First-principles data

Calculations on GeSi3C3Sn (space group P3m1) with DFT (PBE) yield a formation energy of 0.39 eV/atom.

With r2SCAN meta-GGA, we obtain for AsIn$_{6}$Sb$_{5}$ (space group #156) a formation energy of -0.25 eV/atom.

Calculations on ordered Sc$_{0.5}$Al$_{0.5}$N (space group #123) with PET-OMAD-S+D3(BJ) (machine-learned potential) yield a formation energy of -1.69 eV/atom.

Calculations on Al$_{4}$Ga$_{2}$S$_{3}$Se$_{9}$Tl$_{6}$ (space group #8) with PBE+D3(BJ) yield a formation energy of -0.37 eV/atom.

With DFT (PBEsol), we obtain for Ba4HfZrPb2O12 (space group I4/mmm) a formation energy of -2.58 eV/atom.

Calculations on Mg2Hg6SeSTe6 (space group No. 160) with DFT (PBEsol) yield a formation energy of -0.32 eV/atom.

Calculations on TiHfCN (space group P4/mmm) with DFT (PBE) yield a formation energy of -1.33 eV/atom.

With DFT-LDA, we obtain for Sb$_{2}$SeTe$_{2}$ (space group #6) (remark: doubtful: it includes the strain energy of another functional's geometry) a formation energy of -0.18 eV/atom.

Calculations on Al4P3As (space group Amm2) with MS2 yield a formation energy of -0.71 eV/atom.

With DFT (PBE), we obtain for intermetallic Ru$_{3}$TiAl$_{2}$ (space group #164) (remark: doubtful: it includes the strain energy of another functional's geometry) a formation energy of -0.70 eV/atom.

Calculations on ordered Ta$_{0.5}$Nb$_{0.5}$O$_{2}$ (space group #47) with r2SCAN meta-GGA yield a formation energy of -2.82 eV/atom.

Calculations on a sheet of CoCrS2Br2 (space group Pmm2) (1 layer) with SevenNet-0 (machine-learned potential) (remark: doubtful: it includes the strain energy of another functional's geometry) yield a formation energy of -0.59 eV/atom.

With DFT (PBEsol), we obtain for Ge4Si (space group Imm2) a formation energy of 0.01 eV/atom.

Calculations on As$_{2}$In$_{4}$PSb (space group #111) with DFT-LDA yield a formation energy of -0.16 eV/atom.

Calculations on GaInSeTe (space group #160) with PBE+D3 (remark: doubtful: it includes the strain energy of another functional's geometry) yield a formation energy of -0.45 eV/atom.

Calculations on ordered PdGe$_{0.25}$Si$_{0.75}$ (space group #6) with PET-MAD-S 1.6 (machine-learned potential) yield a formation energy of -0.48 eV/atom.